Computed values

Task: estimate the r²SCAN+rVV10//rev-vdW-DF2 result for the dissociation of adsorbed MoF5 into adsorbed MoF4 and F on CO-precovered Mo(110) (10.7 CO per nm²) (cell cross-section 1.12 nm^2) (remark: the same calculation in rev-vdW-DF2 missed its lab check on clean surfaces' barriers; it binds differently on the clean surface).
Answer: transition-state destabilisation relative to the clean surface, both energies referenced to the gas (positive = less stable) 3.04 eV

Task: estimate the RPBE//rev-vdW-DF2 result for the reaction H2O2* → OOH* + H* on Ir(111) precovered with 1.9 (MeCp) per nm² (1.61 nm² cell) (remark: the clean surface's cell may differ in width).
Answer: transition-state destabilisation relative to the clean surface, both energies referenced to the gas (positive = less stable) -0.06 eV

Q: What does RPBE//rev-vdW-DF2 give for adsorbed N2O → adsorbed NO + adsorbed N on Ru(0001) bearing 1.9 adsorbed chd per nm² (1.59 nm² cell, chd: 1,3-cyclohexadiene) (remark: the clean surface's value is doubtful; the clean surface's cell may differ in width)?
A: The transition-state destabilisation relative to the clean surface, both energies referenced to the gas (positive = less stable) is -0.06 eV.

Task: estimate the r²SCAN+rVV10//rev-vdW-DF2 result for the reaction N2O* → NO* + N* on Rh(111) precovered with 1.9 (Cp) per nm² (1.57 nm² cell) (remark: the same calculation in rev-vdW-DF2 missed its lab check on clean surfaces' barriers; the slab's lower magnetic state isn't used; the clean surface's cell may differ in width).
Answer: transition-state destabilisation relative to the clean surface, both energies referenced to the gas (positive = less stable) 0.12 eV